DFT results

PBEsol+DMFT run on Ni3In2Bi (P6/mmm) finished: largest lasting moment of a d shell in the paramagnet = 0.070 μB, largest instantaneous moment of a d shell = 0.966 μB, mass enhancement of the quasiparticles = 1.286
r²SCAN run on Co2TiSi6 (No. 164), -1% (11-20) biaxial strain finished: calculated band gap = 0.00 eV
PBEsol run on MnLiAs (No. 129) (remark: not the ground state) finished: density = 5.674 g/cm³, mean distance to the nearest neighbour = 2.396 Å, lattice constant a = 3.427 Å, lattice constant c = 6.817 Å, mean distance from the Li site to its 12 nearest neighbours = 2.682 Å [expt.: MnLiAs (LiMnP type, P4/nmm): density 4.02 g/cm³ (measured density)]
optB88-vdW run on Ta2HfS2Se4 (No. 156) finished: density of states within about 0.2 eV of the Fermi level = 0.609 states/eV per atom